Within r2SCAN+rVV10, a loss peak (mostly the O-H stretch of OH bonded to Si) in the infrared difference spectrum (after less before, reacting groups only, field normal to the surface, 20 cm-1 line width) of the step Si-O-H* + HfCl4 → Si-O-HfCl3* + HCl (earlier: SiCl4 binds at O-H and loses Cl as HCl, then H2O replaces the grafted group's Cl with OH, releasing HCl (three times)) on hydroxylated (101) face of α-cristobalite SiO2 with 4.9 OH nm⁻² present as single silanols (1.6 nm² supercell) (remark: such values missed their lab check in r2SCAN+rVV10; the product may have lower forms) is found to have a harmonic wavenumber of 3856 cm-1.